| Compound | Symmetry | Functional | Result | measured |
|---|---|---|---|---|
| tetragonal WAl₄ | I4/m, #87 | DFT-r2SCAN | mass density 6.418 g/cm^3; average distance from each atom to its closest neighbor 2.653 Å; a 6.523 Å; unit-cell edge length c 3.548 Å; average W-site bond length (12 nearest neighbors) 2.773 Å | WAl4 (Cm): density 6.04 g/cm³ (X-ray) |
| tetragonal HfZnGa₂ | P4/mmm, #123 | DFT-r2SCAN | mass density 9.841 g/cm^3; average distance from each atom to its closest neighbor 2.830 Å; a 4.040 Å; unit-cell edge length c 3.963 Å; average Hf-site bond length (12 nearest neighbors) 2.839 Å | - |
| tetragonal Mn₂VAl₃ | P4/mmm, #123 | DFT-PBEsol | mass density 5.062 g/cm^3; average distance from each atom to its closest neighbor 2.608 Å; a 2.686 Å; unit-cell edge length c 10.99 Å; average V-site bond length (8 nearest neighbors) 2.710 Å | - |
| ZnHOF | Cm | DFT-r2SCAN | mass density 4.166 g/cm^3; average distance from each atom to its closest neighbor 1.415 Å; Zn–neighbour distance averaged over the 6 closest atoms 2.088 Å | - |
| tetragonal Rb₂LiTcO₄ | I4̄, #82 | DFT-r2SCAN | mass density 4.232 g/cm^3; average distance from each atom to its closest neighbor 2.116 Å; a 6.056 Å; unit-cell edge length c 7.271 Å; average Li-site bond length (4 nearest neighbors) 2.001 Å | - |
| orthorhombic LuAlO₃ | Pmc2₁, #26 | DFT-r2SCAN | mass density 7.731 g/cm^3; average distance from each atom to its closest neighbor 1.896 Å; a 3.371 Å; unit-cell edge length b 5.736 Å; unit-cell edge length c 5.552 Å; average Lu-site bond length (8 nearest neighbors) 2.346 Å | LuAlO3 (perovskite, Pnma): density 8.3 g/cm³ (single crystal, Ce-activated) |
| orthorhombic InAl₃AsBi₃ | Amm2, #38 | DFT-r2SCAN | mass density 5.974 g/cm^3; average distance from each atom to its closest neighbor 2.635 Å; a 4.468 Å; unit-cell edge length b 8.868 Å; unit-cell edge length c 12.60 Å; average Bi-site bond length (4 nearest neighbors) 2.768 Å | - |
| Mg3Ga3Si2TaO14 | P321 | DFT-r2SCAN | mass density 4.869 g/cm^3; average distance from each atom to its closest neighbor 1.785 Å; a 7.795 Å; unit-cell edge length c 4.817 Å; average Mg-site bond length (4 nearest neighbors) 2.086 Å | - |
| trigonal Sc₂HfAu₂ | P3̄m1, #164 | DFT-r2SCAN | mass density 10.00 g/cm^3; average distance from each atom to its closest neighbor 2.825 Å; a 4.605 Å; unit-cell edge length c 5.988 Å; average Au-site bond length (11 nearest neighbors) 3.046 Å | - |
| rhombohedral Mo₂AuC | R3m, #160 | DFT-r2SCAN | mass density 12.03 g/cm^3; average distance from each atom to its closest neighbor 2.294 Å; a 3.048 Å; unit-cell edge length c 20.63 Å; average Mo-site bond length (3 nearest neighbors) 2.098 Å | - |
| orthorhombic Ti₂Al | Cmcm, #63 | DFT-r2SCAN | mass density 4.123 g/cm^3; average distance from each atom to its closest neighbor 2.792 Å; a 3.866 Å; unit-cell edge length b 12.70 Å; unit-cell edge length c 4.027 Å; d_avg (Ti site to first-shell neighbours) 2.938 Å | - |
| NaZnAs | P-6m2 | DFT-HSE06 | mass density 3.930 g/cm^3; average distance from each atom to its closest neighbor 2.710 Å; a 4.159 Å; unit-cell edge length c 4.606 Å; average Zn-site bond length (3 nearest neighbors) 2.401 Å | - |